Crystal  System  Functional  Remark  Result
TiO₂(001) (anatase, hydroxylated, terminal OH at 4.7 nm⁻²)  Mo atom (bonded to O and 4 Cl, and to O of the surface) of intact adsorbed MoOCl4, coverage 0.78 per nm²  r²SCAN ΔSCF on r²SCAN+rVV10 geometries  its lab check passed, but had no case like this; the real surface's full reconstruction is left out; its calibration, in a metal, may not carry over; less sure, as electrons probably drifted into a level that the hole pulls down; functionals disagree widely; less sure for a transition metal in a compound  Mo 3d5/2 BE (vs. E_vac of the adsorbate-free surface, one-point calibration to experiment) 238.78 eV
bare hexagonal La2O3(0001)  Mo atom (bonded to 2 O and 2 Cl, and to O of the surface) of intact adsorbed MoO2Cl2, coverage 0.83 per nm²  PBEsol ΔSCF on r²SCAN+rVV10 geometries  its lab check passed, but had no case like this; its calibration, in a metal, may not carry over; a little less sure, as it converged slowly; less sure for a transition metal in a compound  Mo 3d5/2 BE (vs. E_vac of the adsorbate-free surface, one-point calibration to experiment) 236.48 eV
bare InAs (110) substrate  Mo atom (in ClMoO2; bonded to 2 O and Cl, and to As of the surface) of the adsorbed product of the step MoO2Cl2 → MoO2Cl* + Cl*, coverage 0.64 per nm²  PBEsol ΔSCF on r²SCAN+rVV10 geometries  its lab check passed, but had no case like this; its calibration, in a metal, may not carry over; the product may have lower forms; less sure, as electrons probably drifted into a level that the hole pulls down; functionals disagree widely; less sure for a transition metal in a compound  Mo 3d5/2 BE (vs. E_vac of the adsorbate-free surface, one-point calibration to experiment) 235.18 eV
pristine Mo(110)  surface Mo atom (bonded to 10 Mo, and to 2 C and Co of the adsorbate; 0.2 Å below the adsorbate-free surface's top heavy atom) beside intact adsorbed Co(CO)3(NO), coverage 0.89 per nm²  RPBE ΔSCF on r²SCAN+rVV10 geometries  its lab check passed, but had no case like this  Mo 3d5/2 core-level binding energy (CLBE, Fermi-level reference, aligned to one measured peak) 227.41 eV; ΔBE(Mo 3d5/2) vs. the substrate peak -0.48 eV